DFT results

Q: What does r²SCAN give for AgAlSnTe4 (I-4)?
A: The mean atomic volume is 33.9 Å³/atom.

Task: estimate the HSE result for NbRuN (P4/nmm).
Answer: mean atomic volume 11.8 Å³/atom